Calculated properties

L12 ScPt3 (Pm-3m), on the lattice of TiPt3 by DFT-PBEsol -> density of electronic states g(E) within roughly 0.2 eV on either side of the Fermi level 0.637 states/eV per atom, mean magnitude of the group velocity on the Fermi surface 4.073 10⁵ m/s
rhombohedral Al3LuO6 (R3), +2.25% (11-20) biaxial strain, out-of-plane dimension fixed by PBE+D3 (remark: doubtful) -> m_h* (harmonic average over directions) 2.499 m₀